Q: What does r2SCAN+rVV10 give for tetragonal thallium tetrafluoroaluminate (TlAlF4) (space group P4/mmm, no. 123)?
A: The net spin moment is 0.00 μB/atom.

Q: What does r²SCAN give for monoclinic HgSc2O4 (space group C2/m, no. 12)?
A: The net spin moment is 0.00 μB/atom.

Task: estimate the PBE+U result for rhombohedral CoMnF6 (space group R-3, no. 148).
Answer: net spin moment 0.75 μB/atom

Q: What does r²SCAN give for trigonal Ti3Fe4Sb3 (space group P3m1, no. 156) (remark: the magnetic order is undecided)?
A: The net spin moment is 0.00 μB/atom.